First-principles data

transition-state theory on r2SCAN+rVV10 gives the reaction [C2H3O2]* + HfCl4 → Cl* + [C2H3O2]HfCl3* at a full inhibitor layer of acetic acid (bound by AcOH → C2H3O2* + ½ H2; 5.6 per nm²) on clean TiN(100) (1.78 nm² cell, gas at 10 Pa) (remark: not checked against measurements; from a constrained structure, not a true saddle; in the adsorbed product the ligand only bridges to the surface; other bonds change too; with estimated vibrations) a log10 of the reverse rate constant in s⁻¹ (250 °C) of -4.8.

transition-state theory on optB88-vdW//r2SCAN+rVV10 gives the reaction MoO2Cl2 → MoO2Cl2* (between the inhibitors) at a full inhibitor layer of butanal (bound by butanal → C4H7O* + ½ H2; 5.9 per nm²) on Mo(110) (clean surface) (1.54 nm² cell, gas at 10 Pa) (remark: not checked against measurements; from a constrained structure, not a true saddle; other bonds change too; the top may be a constrained point on the way into the layer; with estimated vibrations) a log10 of the reverse rate constant in s⁻¹ (400 °C) of -0.3.

transition-state theory on r2SCAN+rVV10 predicts that the reaction [C4H9O3P]H* + Hf(NEtMe)4 → [C4H9O3P]Hf(NEtMe)3* + HNEtMe (Hf(NEtMe)4 = tetrakis(ethylmethylamido)hafnium) at a full inhibitor layer of butylphosphonic acid (bound by BuPO3H2 + OH* → PC4H10O3* + H2O; 3.3 per nm²), less one molecule per cell, on a-HfO2 with a surface OH coverage of 6.7 per nm² (1.19 nm² cell, gas at 10 Pa) (remark: not checked against measurements; an unconfirmed saddle; one patch of a glass that a learned potential made; other bonds change too; with estimated vibrations) has a log10 of the reverse rate constant in s⁻¹ (250 °C) of 9.0.

transition-state theory on rev-vdW-DF2//r2SCAN+rVV10 predicts that the reaction HfCp(NMe2)3 → C11H22HfN3* + H* (by C-H scission; HfCp(NMe2)3 = (cyclopentadienyl)tris(dimethylamido)hafnium) at a full inhibitor layer of 1-hexyne (bound by BuCCH → C6H9* + ½ H2; 5.4 per nm²), less one molecule per cell, on W(110) (clean surface) (1.48 nm² cell, gas at 10 Pa) (remark: not checked against measurements; a product has no bond to the surface, and might desorb; an unconfirmed saddle; with estimated vibrations) has a log10 of the reverse rate constant in s⁻¹ (250 °C) of -4.2.

transition-state theory on rev-vdW-DF2//r2SCAN+rVV10 predicts that the reaction [C2H3O2]* + Hf(NMe2)4 → NMe2* + [C2H3O2]Hf(NMe2)3* (Hf(NMe2)4 = tetrakis(dimethylamido)hafnium) at a full inhibitor layer of acetic acid (bound by AcOH + OH* → C2H3O2* + H2O; 5.6 per nm²) on model native oxide of Cu: Cu2O(100), bridging OH coverage 5.6 per nm² (1.43 nm² cell, gas at 10 Pa) (remark: not checked against measurements; an unconfirmed saddle; in the adsorbed product the ligand only bridges to the surface; with estimated vibrations) has a log10 of the reverse rate constant in s⁻¹ (250 °C) of 3.5.

transition-state theory on r2SCAN+rVV10 predicts that the reaction [C6H6N]* + MoCl5 → Cl* + [C6H6N]MoCl4 at a full inhibitor layer of aniline (bound by aniline + OH* → C6H6N* + H2O; 2.7 per nm²), less one molecule per cell, on a-TiO2 with a surface OH coverage of 4.1 per nm² (1.46 nm² cell, gas at 10 Pa) (remark: not checked against measurements; from a constrained structure, not a true saddle; in the adsorbed product the ligand only bridges to the surface; one patch of a glass that a learned potential made; the products lie above the transition state; with estimated vibrations) has a log10 of the reverse rate constant in s⁻¹ (400 °C) of 12.1.

transition-state theory on HSE06-D3(BJ)//r2SCAN+rVV10 gives the reaction O-H* + BCl3 → O-BCl2* + HCl on amorphous Si2N2O (1.7 NH2/nm², 3.4 OH/nm², 3.4 NH/nm²) (1.18 nm² cell, gas at 10 Pa) (remark: r2SCAN+rVV10 missed its lab check on sticking probabilities; a lower path may exist; a proton moves first, over the path's highest saddle; its edge-sharing tetrahedra may be unusually reactive; one patch of a glass that a learned potential made; the adsorbed by-product has given its proton to another atom; the slab has a lower form) a log10 of the reverse rate constant in s⁻¹ (250 °C) of 10.0.

transition-state theory on r2SCAN+rVV10 gives the reaction O-H* + Hf(NMe2)4 → O-Hf(NMe2)3* + HNMe2 (Hf(NMe2)4 = tetrakis(dimethylamido)hafnium) at a full inhibitor layer of bis(dimethylamino)dimethylsilane (bound by SiMe2(NMe2)2 + H* → SiC4H12N* + C2H7N; 1.8 per nm²), less one molecule per cell, on amorphous Al2O3 with 7.2 OH per nm² (1.11 nm² cell, gas at 10 Pa) (remark: not checked against measurements; one patch of a glass that a learned potential made; other bonds change too; the slab has a lower form; with estimated vibrations) a log10 of the reverse rate constant in s⁻¹ (250 °C) of -3.4, a Arrhenius activation energy of desorption of the gaseous product (250 °C) of 1.55 eV, a log10 of the prefactor of desorption of the gaseous product in s⁻¹ (250 °C) of 16.8 and a log10 of the rate constant of desorption of the gaseous product in s⁻¹ (250 °C) of 1.9.